First-principles data

Formula	Symmetry	Case	Functional	Remark	Result
Ag self-diffusion along a Σ5 (210)[001] symmetric tilt GB in face-centered cubic Ag	-	-	r2SCAN meta-GGA	this method missed its lab check; may depend on the cell's width	[1-20] diffusion activation energy, migration plus any defect formation 0.60 eV; activation energy difference relative to bulk diffusion, along the easiest direction -0.91 eV
isolated neutral Y–Cs atom pair	-	lowest electronic state found, head-on collision, by centre-of-mass energy	scalar-relativistic PBE0	not checked against measurements	minimum internuclear distance at a collision energy of 1 eV 2.555 Å; minimum internuclear distance at a collision energy of 3 eV 2.288 Å; minimum internuclear distance at a collision energy of 10 eV 1.959 Å; minimum internuclear distance at a collision energy of 30 eV 1.638 Å; minimum internuclear distance at a collision energy of 100 eV 1.286 Å; minimum internuclear distance at a collision energy of 300 eV 0.979 Å
the gas-phase reaction AlCl2(SMe) → AlCl2 + SMe	-	-	a collision-limit estimate on r2SCAN-D4//PBE0-D3(BJ)	not checked against measurements	upper limit of log10 k∞ (k∞ in s⁻¹) at 200 °C -20.4; upper limit of log10 k∞ (k∞ in s⁻¹) at 300 °C -13.6; upper limit of log10 k∞ (k∞ in s⁻¹) at 400 °C -8.9
isolated neutral Mn–Hg atom pair	-	lowest electronic state found, classical scattering by the repulsive part of the potential, Mn striking Hg at rest, by laboratory energy	scalar-relativistic r2SCAN	not checked against measurements	cross-section for nuclear stopping at an energy of 127 eV 201 eV Å²; cross-section for nuclear stopping at an energy of 382 eV 371 eV Å²; cross-section for nuclear stopping at an energy of 1274 eV 693 eV Å²; cross-section for nuclear stopping at an energy of 3822 eV 1150 eV Å²
cubic InAs	F-43m	boron interstitial	r2SCAN+rVV10 with HSE06 band edges	a charge may not be stable; a lower state may be missing; this method missed its lab check	most positive thermodynamically stable charge state 3 e
alpha-quartz SiO2	P3221	Ge on Si's site next to Ge on Si's site, charge -1, spin 1/2, about C1 symmetry, nucleus: Ge with 4 O at 1.72 to 1.75 Å, part of the defect, 2.87 Å from the atom with the most spin	PBEsol on HSE06 geometries	this charge is never the stable one	germanium-73 quadrupole coupling constant (QCC) 36.6 MHz; spin density integrated over the atom's Voronoi cell 0.029 electrons
the gas-phase dissociative electron attachment e⁻ + nHexNH2 → CH3CH2CH2CH2CH2CHNH2⁻ + H	-	parent molecule: hexylamine	ωB97M-V//ωB97X-D3(BJ)	not checked against measurements	thermodynamic threshold (T = 0 K) 4.15 eV
Mo-doped t-ZrO2 (P42/nmc) with 6.25% of cation sites substituted and 3.12% of cation sites vacant for charge compensation	-	stress-free, one quasi-random Zr29Mo2O64 cell	r2SCAN meta-GGA	the same calculation in r2SCAN+rVV10 missed its lab check	energy above the polar orthorhombic phase (Pca2_1) -2.5 meV per formula unit
amorphous In-Ga-Zn oxide (In:Ga:Zn = 3:2:1)	-	In atom (bonded to 5 O; 3.31 Å from the defect) at an O vacancy (charge +2; the missing O was bonded to 2 In, 1 Ga and 1 Zn; nearest metals Zn at 2.5 Å, In at 2.8 Å, Ga at 2.8 Å, In at 3.3 Å and In at 3.5 Å)	r2SCAN meta-GGA	not checked against measurements; a learned potential made the glass; includes a lasting rearrangement of the glass; without the cell's charged background, about 0.2 eV higher per unit of positive charge; with the core hole its sign may differ	In 1s XPS binding energy shift (initial-state approximation) referenced to the mean of all In sites in the defect-free film 0.01 eV; initial-state ΔBE(In 1s) vs. the same atom without the defect -0.10 eV
polar orthorhombic (Pca21) Hf0.5Zr0.5O2 with Ge on 3.12% of the cation sites	-	stress-free, one quasi-random Zr16Hf15GeO64 cell, uniform polarization reversal with the polar and spacer layers swapping roles	DFT-LDA	not checked against measurements	energy of the switched state relative to the initial state, with the dopant sites unchanged 0.2 meV per formula unit; spontaneous polarisation along c, taken as half the switched charge 53.1 μC/cm2
borosilicate glass with an atomic ratio B:Si = 4:15 (modeled as Si30B8O72)	-	reaction B-O + HF → B-F + H-O of one molecule with one B-O bond, at one 1.36 Å bond picked as typical, with the attacked B bonded to 3 O, and the leaving O to 1 B and 1 Si at an angle of 145° to the bond	rev-vdW-DF2 on r2SCAN+rVV10 geometries	not checked against measurements; the glass is a bond-switching model	E(pre-reaction complex) − E(empty glass) − E(free molecule) -0.39 eV
gas-phase reaction [InH2Br]2 → 2 InH2Br	-	-	CCSD(T)//PBE0-D3(BJ)	not checked against measurements	dissociation enthalpy (T = 298 K) 122.4 kJ mol⁻¹
bare TiN(100) slab	-	tetrakis(dimethylamido)molybdenum adsorbed on a full inhibitor layer of aniline (bound by aniline → C6H6N* + ½ H2; 4.5 per nm²), 1.78 nm² cell, gas at 10 Pa	transition-state theory on optB88-vdW//r2SCAN+rVV10	not checked against measurements; its electronic state is in doubt; with estimated vibrations	log10 of the equilibrium fractional coverage of the molecular (non-dissociated) precursor state at 250 °C, ignoring its reactions -7.2
D022 Al3Nb	I4/mmm	D022 structure	r2SCAN + Boltzmann transport	this method missed its lab check	phonon-limited electron mean free path at 295 K along the a axis, calculated as ρλ divided by the phonon-limited resistivity 36.0 nm; phonon-limited electron mean free path at 295 K along the c axis, calculated as ρλ divided by the phonon-limited resistivity 29.6 nm; a-axis electron mean free path at 295 K (current-weighted average) 46.0 nm; c-axis electron mean free path at 295 K (current-weighted average) 47.0 nm
CdI2-type HfS2	-	arsenic interstitial	r2SCAN+rVV10 with HSE06 band edges	a lower state may be missing; a charge may not be stable	(+/-) transition level above the valence band 1.56 eV; (+/-) transition level below the conduction band 0.29 eV
indium gallium oxide (amorphous, 2 In per 1 Ga)	-	In atom (bonded to 5 O; 3.20 Å from the defect) at interstitial H (charge +1; as a hydroxyl; nearest metals In at 2.6 Å, In at 2.6 Å, In at 2.9 Å, In at 3.2 Å and Ga at 3.4 Å)	r2SCAN meta-GGA	such values missed their lab check, which had only other elements; a learned potential made the glass	quadrupole coupling constant C_Q of ¹¹⁵In 270 MHz; electric field gradient asymmetry parameter 0.56